r2SCAN+rVV10 gives the reaction Hf-O + H2S → Hf-SH + H-O of one molecule with one Hf-O bond in HfSiO<sub>4</sub> (amorphous) (bond selected as typical, Hf–O distance 2.02 Å, first shell of 6 O for the attacked Hf and 3 Hf for the leaving O, Hf–O–Hf angles involving the bond 113°, 147°) (remark: barely checked against measurements; a learned potential made the glass; other bonds change too; probably about 0.2 eV too low, to judge by coupled cluster on molecules; the search is unsure in glasses with a metal; includes the molecule's move from another atom, where it may react more easily; the attacked bond doesn't fully break) an activation barrier (from the molecule's lowest state beside the bond) of 0.90 eV.

LAK on r2SCAN geometries gives an O atom (bonded to 3 Ga at 1.82 to 1.91 Å) in amorphous Ga-Zn oxide (Ga:Zn = 5:1) (defect-free, quenched sample 5) (remark: such values missed their lab check; a learned potential made the glass) a quadrupole coupling C_Q of ¹⁷O of 5.76 MHz.

rev-vdW-DF2 gives dissociation of adsorbed SiH<sub>3</sub>Cl into SiH<sub>3</sub>* and Cl* on the Ru/Si-terminated (110) surface of CsCl-type RuSi at a Cl precoverage of 7.2 nm⁻² (A = 0.97 nm²) (remark: this method missed its lab check on clean surfaces' barriers; the layer rearranges into a higher form than its reference, and a lower one may exist; the saddle has no imaginary mode on a rigid slab; the surface itself rearranges) an activation barrier from the adsorbed reactant of 0.96 eV.

LDA on PBEsol geometries gives antisite disorder in RuAl (Pm-3m) (long-range order parameter 0.75, where 1 is ordered and 0 random, begun with parallel moments) a density of states at the Fermi level of 0.56 states/(eV atom) and an energy above the perfect crystal of 0.132 eV/atom.

DFT (r2SCAN) gives an In atom (bonded to 6 O; 3.95 Å from the defect) at an O vacancy (charge 0; the missing O was bonded to 4 In; nearest metals In at 1.9 Å, In at 2.0 Å, In at 2.4 Å, In at 2.5 Å and In at 3.6 Å) in amorphous In2O3 (remark: not checked against measurements; a learned potential made the glass; it may ionize in a larger cell; with the core hole its sign may differ) an initial-state In 1s binding-energy shift (relative to its element's mean in the defect-free film) of -0.59 eV and an initial-state In 1s binding-energy shift (relative to the same atom without the defect) of 0.14 eV.

PBEsol ΔSCF on r2SCAN+rVV10 geometries gives a C atom (bonded to 2 H, O and C; one of 4 alike) of intact adsorbed Hf(OEt)4 on bare Ru(0001) (coverage 0.63 per nm²) (remark: not checked against measurements) a core-level C 1s binding-energy shift (relative to C bonded to 2 H, O and C in gaseous Hf(OEt)4, after adding the adsorbate-free surface's work function) of -0.93 eV.

hybrid DFT (HSE06) predicts that a three-N-backbonded Ga dangling bond plus SH near the interface between SiO<sub>2</sub> and the polar faces of Al<sub>0.25</sub>Ga<sub>0.75</sub>N (depth 0.6 Å in Al<sub>0.25</sub>Ga<sub>0.75</sub>N from interface 1 between metal-polar (0001) Al<sub>0.25</sub>Ga<sub>0.75</sub>N and SiO<sub>2</sub>) (remark: one site in one model; a lower structure may be missing; the passivant also bonds to other atoms; the passivant doesn't stay bonded at the defect; the defect moves or rebonds away from this site; its depth differs with its charge; this method missed its lab check) has a transition level above valence band of Al0.25Ga0.75N (+2/+1) of 1.09 eV.

DFT (r2SCAN) gives an O atom (bonded to 2 In and 2 Zn; 2.77 Å from the defect) at an O vacancy holding one H (charge -1; as H on metal; the missing O was bonded to 3 In and 1 Zn; nearest metals In at 2.1 Å, Zn at 2.3 Å, In at 2.4 Å, In at 2.4 Å and In at 3.1 Å) in amorphous InGaZnO_x (In/Ga/Zn molar ratio 1/3/6) (remark: such values missed their lab check; a learned potential made the glass; it may ionize in a larger cell; metals trap two of the electrons, and in HSE06 such forms are almost never as stable as charge +1) a quadrupole coupling C_Q of ¹⁷O of 2.57 MHz and a field-gradient asymmetry η of 0.76.

r2SCAN+rVV10 gives 4H-SiC(0001):H (1 ML H on the top Si layer) after substitution of 1.0 H nm⁻² by Br (cell area 0.98 nm²) (remark: from a provisional projection; on the hexagonally stacked one of this polytype's two terraces) a mean ICOHP of the intact back bonds to C before the modification (surface Si bonded to 1 Br of the added atoms) of -7.02 eV and a mean ICOHP of the intact back bonds to C after the modification (surface Si bonded to 1 Br of the added atoms) of -7.20 eV.

PBEsol on HSE06 geometries gives the Fe<sub>Ga</sub>–H<sub>i</sub> complex in β-Ga<sub>2</sub>O<sub>3</sub> (charge 0, spin 2, on the Ga site with 6 O at a mean 2.00 Å, about C1 symmetry, nucleus: Ga with 4 O at 1.81 to 1.86 Å, 3.38 Å from the atom with the most spin) (remark: the isotropic part lacks core polarization) an isotropic ⁶⁹Ga hyperfine coupling a of 11.3 MHz and an axial ⁶⁹Ga hyperfine coupling b (A∥ = a + 2b) of 0.82 MHz.

DFT (r2SCAN) predicts that grain-boundary Cl in bcc W, S3 (111)[1-10] symmetric tilt boundary (solute concentration at the boundary of 1 atom/0.70 nm²) (remark: this method missed its lab check) has a segregation energy from a substitutional site in bulk W (negative if bound) (most stable site) of -2.49 eV.

PBEsol on HSE06 geometries predicts that a Si dangling bond (backed by one Ge, one O and one Si) with added F (charge 0; 0.2 Å into the Si0.5Ge0.5 from the Si0.5Ge0.5/SiO2 interface at the channel's upper face; nearest its centre are F at 0.8 Å, Si at 0.8 Å and O at 2.1 Å) in a stack of HfO<sub>2</sub>/SiO<sub>2</sub> bilayer on (001)-oriented Si<sub>0.5</sub>Ge<sub>0.5</sub> epitaxially strained to the Si lattice (remark: atoms' shifts narrowly missed their lab check; one small model of the interface; the alloy is an ordered stand-in) has an initial-state O 1s binding-energy shift caused by the defect (one atom 3.8 Å from the defect's centre) of -0.06 eV, an initial-state O 1s binding-energy shift caused by the defect (one atom 3.9 Å from the defect's centre) of -0.05 eV, an initial-state Si 2p binding-energy shift caused by the defect (one atom 4.0 Å from the defect's centre) of -0.03 eV, an initial-state Si 2p binding-energy shift caused by the defect (one atom 4.3 Å from the defect's centre) of 0.02 eV, an initial-state Ge 2p binding-energy shift caused by the defect (one atom 4.3 Å from the defect's centre) of 0.02 eV and an initial-state Si 2p binding-energy shift caused by the defect (one atom 4.4 Å from the defect's centre) of -0.03 eV.

DFT (PBEsol) gives the band of the wag of NH2 bonded to Hf and Si (mixed with the twist of NH2 bonded to Hf and Si; the 2nd highest in wavenumber of 4 such; one mode per cell) at the reacting site after the step N-H* + HfBr4 → N-HfBr3* + HBr on β-Si3N4(0001) with 6.0 NH2 and 6.0 NH per nm² (1.5 nm² cell) (remark: such values missed their lab check in r2SCAN+rVV10; the product may have lower forms) a harmonic wavenumber of 994 cm-1.

optB88-vdW on rev-vdW-DF2 geometries gives an ordered monolayer of the carboxylic acid C7H5F9O2 (R-COOH → RCOO* + H*, R = 1H,1H,2H,2H-perfluorohexyl, H* on a surface anion) on clean monoclinic HfO<sub>2</sub>(001) (remark: not checked against measurements; the surface may rebuild to a lower form; a small difference, which magnifies errors; at one density or more, includes a rearrangement of the surface) a reaction energy per added molecule (on going from 1.90 to 2.53 per nm², negative if favourable) of -2.8 eV and a reaction energy per added molecule (on going from 2.53 to 3.79 per nm², negative if favourable) of -2.6 eV.

DFT (r2SCAN) gives the Na<sub>Zn</sub>–V<sub>O</sub> complex in wurtzite ZnO (P6<sub>3</sub>mc, hexagonal) (charge -1, Cs symmetry, atom: the defect's Na, with 3 O as neighbours) a single-atom (Einstein) wavenumber (stiffest axis, with all other atoms held) of 296 cm-1, a single-atom (Einstein) wavenumber (middle axis, with all other atoms held) of 279 cm-1 and a single-atom (Einstein) wavenumber (softest axis, with all other atoms held) of 209 cm-1.

rev-vdW-DF2 gives c-C5H5 on the Ir(100) slab a shortest bond from adsorbate C to surface Ir of 2.15 Å and a longest C-C bond length within the adsorbate of 1.50 Å.

harmonic transition-state theory on r2SCAN+rVV10//rev-vdW-DF2 predicts that the reaction Si3H8* → SiH3SiHSiH3* + H* on Si-terminated PtSi(011) (axes b < a < c) precovered with 3.8 CH2CHCH2 per nm² (1.58 nm² cell) (remark: the same calculation in rev-vdW-DF2 missed its lab check on clean surfaces' barriers) has a log10 of the forward rate constant in s⁻¹ (200 °C) of -1.2, a log10 of the forward rate constant in s⁻¹ (300 °C) of 0.9, a log10 of the forward rate constant in s⁻¹ (400 °C) of 2.4, a log10 of the backward rate constant in s⁻¹ (300 °C, per site at unit coverages) of -2.4 and a log10 of the reaction probability per collision from the gas (300 °C, if the layer doesn't block it) of -11.8.

hybrid DFT (HSE06) predicts that tetragonal (P42/nmc) Hf0.5Zr0.5O2 with Tb on 18.8% of the cation sites and compensating vacancies on 4.69% of the O sites (stress-free, one quasi-random Hf13Zr13Tb6O61 cell) (remark: not checked against measurements; the tetragonal cell is distorted, and is tetragonal only on average; nearer to cubic than to tetragonal) has a shortest edge of the pseudocubic cell of 5.143 Å, a middle edge of the pseudocubic cell of 5.152 Å and a longest edge of the pseudocubic cell of 5.153 Å.

r2SCAN with a full core hole gives an O atom (neighbours Ga at 1.84 Å (which has 4 O), Ga at 1.88 Å (4 O), Ga at 2.00 Å (6 O)) in amorphous In-Ga oxide (In:Ga = 1:2) (defect-free, quenched sample 8, 1 eV broadening, energy scale calibrated to ZnO's measured peak) (remark: not checked against measurements; a learned potential made the glass) a peak cross-section of the O K-edge absorption (1st of 2 peaks) of 1.30 Mb and a peak cross-section of the O K-edge absorption (2nd of 2 peaks) of 0.82 Mb.

hybrid DFT (HSE06) gives the As<sub>N</sub>–Cd<sub>Ga</sub> complex in wurtzite GaN (charge 0, spin 1/2, about Cs symmetry, nucleus: Ga with 3 N at 1.92 to 1.94 Å and 1 As at 2.28 Å, 2.28 Å from the atom with the most spin) a quadrupole coupling eQVzz/h of ⁶⁹Ga of 17.8 MHz, a field-gradient asymmetry η of 0.42, a net spin on the atom (in its Voronoi cell) of 0.008 electrons, a net s spin on the atom (in its PAW sphere) of -0.002 electrons, a net p spin on the atom (in its PAW sphere) of -0.002 electrons and a net d spin on the atom (in its PAW sphere) of 0.005 electrons.

DD-r2SCAN predicts that diffusion of Ga-site Fe via Ga vacancies in ZB GaAs (path: the lowest for long-range travel, charge -3) has a migration barrier of 2.01 eV.

DFT (r2SCAN) gives a Zn atom (bonded to 4 O; 3.83 Å from the defect) at interstitial H (charge -1; as H on metal; nearest metals Ga at 1.7 Å, In at 2.1 Å, Zn at 3.5 Å, Ga at 3.6 Å and Ga at 3.8 Å) in amorphous InGaZnO_x (In/Ga/Zn molar ratio 1/2/1) (remark: such values missed their lab check; a learned potential made the glass; usually not the lowest form at this charge; includes a lasting rearrangement of the glass) a quadrupole coupling C_Q of ⁶⁷Zn of 26.5 MHz and a field-gradient asymmetry η of 0.87.

DFT (r2SCAN) predicts that an O atom (bonded to 2 Ga and 1 Zn; 3.48 Å from the defect) at interstitial H (charge -1; as a hydroxyl; nearest metals Ga at 2.3 Å, Zn at 2.4 Å, In at 3.0 Å, Ga at 3.1 Å and In at 3.1 Å) in amorphous InGaZnO_x (In/Ga/Zn molar ratio 1/1/2) (remark: not checked against measurements; a learned potential made the glass; it may ionize in a larger cell; metals trap two of the electrons, and in HSE06 such forms are almost never as stable as charge +1; without the cell's charged background, about 0.2 eV higher per unit of positive charge; with the core hole its sign may differ) has an initial-state O 1s binding-energy shift (relative to its element's mean in the defect-free film) of 0.21 eV and an initial-state O 1s binding-energy shift (relative to the same atom without the defect) of -0.13 eV.

r2SCAN+rVV10 predicts that polar orthorhombic (Pca21) ZrO2 with Ga on 6.25% of the cation sites and compensating vacancies on 1.56% of the O sites (clamped to the polar phase's (111) plane at +1% biaxial strain, in its own lowest orientation, one quasi-random Zr30Ga2O63 cell) (remark: not checked against measurements) has a shortest edge of the pseudocubic cell of 5.064 Å, a middle edge of the pseudocubic cell of 5.086 Å and a longest edge of the pseudocubic cell of 5.289 Å.